compound; space group; functional; result
MgHf12In3; P4/mmm; PET-OMAD-S (machine-learned potential); "shear modulus (VRH average) 40.09 GPa; VRH-averaged elastic modulus E 105.0 GPa; second-order elastic constant C11 119.4 GPa; second-order elastic constant C12 78.54 GPa; second-order elastic constant C13 78.21 GPa; second-order elastic constant C33 120.0 GPa"
lanthanum zinc aluminum germanide (La2Zn3AlGe4); P-4m2; PET-MAD-S 1.6 (machine-learned potential); "shear modulus (VRH average) 22.10 GPa; VRH-averaged elastic modulus E 60.45 GPa; second-order elastic constant C11 85.94 GPa; second-order elastic constant C12 69.46 GPa; second-order elastic constant C13 65.73 GPa; second-order elastic constant C33 115.2 GPa"
RbNaPtC6N6; P312; PBEsol; "shear modulus (VRH average) 7.15 GPa; VRH-averaged elastic modulus E 18.92 GPa; frequency of the highest optical mode at Γ in the computed cell 2259 cm-1; ΔE_mix vs. P-31m Na2PtC6N6 and P-31m Rb2PtC6N6 3.917 meV/atom; Poisson's ratio νH in the Hill approximation 0.324; longitudinal sound speed in the polycrystalline material 3.269 km s⁻¹"
potassium lithium scandium chloride (K2LiScCl6); I4/m; PBEsol; "shear modulus (VRH average) 11.88 GPa; VRH-averaged elastic modulus E 30.86 GPa; second-order elastic constant C11 41.14 GPa; second-order elastic constant C12 13.74 GPa; second-order elastic constant C13 20.03 GPa"
ScAg3Zn8; P3m1; PET-OMat-S (machine-learned potential); "shear modulus (VRH average) 28.70 GPa; VRH-averaged elastic modulus E 76.82 GPa; frequency of the highest optical mode at Γ in the computed cell 282.0 cm-1; ΔE_mix vs. P63/mmc ScZn2 and P63/mmc AgZn2 -17.24 meV/atom; Poisson's ratio νH in the Hill approximation 0.339; longitudinal sound speed in the polycrystalline material 3.915 km s⁻¹"
strontium calcium aluminum oxide (SrCaAl2O5); Cm; rigid-ion Morse (force field); "shear modulus (VRH average) 52.81 GPa; VRH-averaged elastic modulus E 141.1 GPa; frequency of the highest optical mode at Γ in the computed cell 822.7 cm-1; Poisson's ratio νH in the Hill approximation 0.336; longitudinal sound speed in the polycrystalline material 7.258 km s⁻¹; speed of sound (shear waves, polycrystal) 3.607 km s⁻¹"
intermetallic Ca4RhAu3; R-3m; MACE-MPA-0 (machine-learned potential); "shear modulus (VRH average) 21.83 GPa; VRH-averaged elastic modulus E 57.16 GPa; second-order elastic constant C11 82.04 GPa; second-order elastic constant C12 35.54 GPa; second-order elastic constant C13 33.39 GPa; second-order elastic constant C33 81.00 GPa"
Zr3GeO8; P-43m; HSE06; "shear modulus (VRH average) 101.1 GPa; VRH-averaged elastic modulus E 266.0 GPa; Poisson's ratio νH in the Hill approximation 0.316; longitudinal sound speed in the polycrystalline material 7.834 km s⁻¹; speed of sound (shear waves, polycrystal) 4.065 km s⁻¹; Debye temperature from elastic wave velocities 614.1 K"